{"formula": "Pd3IrPt2Ge3", "sg": "Pm, #6", "case": "+3% biaxial strain in the (010) plane, other dimensions held", "xc": "GGA-PBE", "N(E) within ~0.2 eV of EF [states/eV per atom]": 0.335}
{"formula": "Ca3In", "sg": "Fm-3m, #225", "case": "+0.75% biaxial strain in the (111) plane", "xc": "GGA-PBE", "N(E) within ~0.2 eV of EF [states/eV per atom]": 0.659, "average Fermi velocity [10⁵ m/s]": 4.487, "strain energy per atom [meV per atom]": 0.815, "avg. in-plane stress (+ = tension) [GPa]": 0.499}